Calculated properties

O vacancy near the interface of HfO$_2$/SiO$_2$ on Si(110), 0.4 Å into the amorphous SiO2 from interface 3, the second interface of SiO2 with HfO2, total charge 0, reaction: Si-Si + H2 → Si-H + H-Si
functional: HSE06
remark: one path at one site in one model; the reactants have a lower arrangement; not checked against measurements
IS energy referenced to the separated reactants, neutral site and gas-phase H$_2$: 0.40 eV